Calculated properties

Formula  Space group  Functional  Calculated direct band gap [eV]
Li$_{3}$FeN$_{2}$  Ibam, no. 72  DFT-LDA  0.44
BNO$_{4}$  Pbcm, no. 57  HSE  5.45